{"formula": "RhCo", "sg": "Fd-3m", "xc": "r2SCAN meta-GGA", "average DOS within approximately ±0.4 eV of the Fermi level [states/eV per atom]": 1.043, "spin polarization near the Fermi level [%]": -54.17, "highest spin moment of any atom [μB]": 2.060}
{"formula": "Ni9Pt2Mn", "sg": "P4/mmm", "xc": "r2SCAN meta-GGA", "average DOS within approximately ±0.4 eV of the Fermi level [states/eV per atom]": 0.940, "spin polarization near the Fermi level [%]": -63.38, "highest spin moment of any atom [μB]": 3.700}
{"formula": "Ruddlesden–Popper Sr3Co2O5Cl2", "xc": "DFT-LDA", "average DOS within approximately ±0.4 eV of the Fermi level [states/eV per atom]": 0.577, "spin polarization near the Fermi level [%]": -64.00}
{"formula": "KCo2In9", "sg": "P6/mmm", "xc": "LAK", "average DOS within approximately ±0.4 eV of the Fermi level [states/eV per atom]": 0.276}
{"formula": "TiTaW2", "sg": "P-3m1", "case": "-1% axial strain in the [11-20] direction", "xc": "DFT (PBEsol)", "average DOS within approximately ±0.4 eV of the Fermi level [states/eV per atom]": 0.993, "total energy per atom referenced to zero strain [meV per atom]": 1.158, "tension-positive uniaxial stress [GPa]": -2.228}
{"formula": "dititanium carbide", "sg": "Fd-3m", "case": "under biaxial strain of +1% in the (001) plane", "xc": "DFT (PBE)", "average DOS within approximately ±0.4 eV of the Fermi level [states/eV per atom]": 0.532}
{"formula": "HfNbV2O8", "sg": "C2/m", "case": "in the ferromagnetic phase", "xc": "DFT (PBE)", "remark": "doubtful", "average DOS within approximately ±0.4 eV of the Fermi level [states/eV per atom]": 0.499, "spin polarization near the Fermi level [%]": 98.42}
{"formula": "Ti3VO8", "sg": "P-4m2", "xc": "LDA+U", "remark": "doubtful", "average DOS within approximately ±0.4 eV of the Fermi level [states/eV per atom]": 0.218, "spin polarization near the Fermi level [%]": 99.86}
{"formula": "Lu2Ni12P7", "sg": "P-6", "case": "+4.5% biaxial strain in the (0001) plane", "xc": "DFT (PBEsol)", "average DOS within approximately ±0.4 eV of the Fermi level [states/eV per atom]": 0.567, "total energy per atom referenced to zero strain [meV per atom]": 38.62, "average in-plane stress (tensile positive) [GPa]": 10.51}
{"formula": "ordered PtGe0.5Si0.5", "sg": "Pm", "xc": "LAK", "average DOS within approximately ±0.4 eV of the Fermi level [states/eV per atom]": 0.187}
{"formula": "HfTi2TaSi8", "sg": "Pm", "xc": "DFT-LDA", "average DOS within approximately ±0.4 eV of the Fermi level [states/eV per atom]": 0.386}
{"formula": "BaCuCoAs2", "sg": "F222", "xc": "DFT (PBEsol)", "average DOS within approximately ±0.4 eV of the Fermi level [states/eV per atom]": 0.786, "highest spin moment of any atom [μB]": 0.725}
{"formula": "SbSn2", "sg": "P2", "xc": "PBE+D3", "remark": "doubtful", "average DOS within approximately ±0.4 eV of the Fermi level [states/eV per atom]": 0.523}
{"formula": "trivanadium tetrasulfide", "sg": "P63/m", "xc": "DFT (PBE)", "average DOS within approximately ±0.4 eV of the Fermi level [states/eV per atom]": 0.604}
{"formula": "Mn3Co6Ga2Si", "sg": "P-3m1", "xc": "DFT (PBEsol)", "average DOS within approximately ±0.4 eV of the Fermi level [states/eV per atom]": 0.488, "highest spin moment of any atom [μB]": 2.739}
{"formula": "Ru5Rh", "sg": "P-3m1", "case": "-2.4% biaxial strain in the (0001) plane", "xc": "PBE+SOC", "average DOS within approximately ±0.4 eV of the Fermi level [states/eV per atom]": 0.927}
{"formula": "ordered Hf0.4Zr0.6Se2", "sg": "R-3m", "xc": "DFT (PBE)", "average DOS within approximately ±0.4 eV of the Fermi level [states/eV per atom]": 0.335}
{"formula": "YScPt2Ga10", "sg": "Pmmm", "xc": "DFT-LDA", "average DOS within approximately ±0.4 eV of the Fermi level [states/eV per atom]": 0.340}
{"formula": "V2CoNiSi8", "sg": "R3m", "case": "under biaxial strain of +1% in the (0001) plane", "xc": "DFT (PBE)", "average DOS within approximately ±0.4 eV of the Fermi level [states/eV per atom]": 0.469, "total energy per atom referenced to zero strain [meV per atom]": 2.644, "average in-plane stress (tensile positive) [GPa]": 2.921}
{"formula": "TaVSi4", "sg": "P2", "case": "+2% biaxial strain in (100), no Poisson relaxation", "xc": "r2SCAN meta-GGA", "average DOS within approximately ±0.4 eV of the Fermi level [states/eV per atom]": 0.376}
{"formula": "Hf5ZrN6", "sg": "P-6m2", "case": "under biaxial strain of -1.2% in the (11-20) plane", "xc": "DFT (PBE)", "average DOS within approximately ±0.4 eV of the Fermi level [states/eV per atom]": 0.234, "total energy per atom referenced to zero strain [meV per atom]": 6.551, "average in-plane stress (tensile positive) [GPa]": -7.360}
{"formula": "RhSbO4", "sg": "I41md", "xc": "DFT (PBEsol)", "average DOS within approximately ±0.4 eV of the Fermi level [states/eV per atom]": 0.148}
{"formula": "Cu2NiO3", "sg": "P42/mmc", "case": "+2.4% uniaxial strain along [110], other dimensions held", "xc": "MS2", "average DOS within approximately ±0.4 eV of the Fermi level [states/eV per atom]": 0.625}
{"formula": "Pb3Si5C4", "sg": "P3m1", "case": "under an applied pressure of 8 GPa", "xc": "DFT (PBEsol)", "average DOS within approximately ±0.4 eV of the Fermi level [states/eV per atom]": 0.197}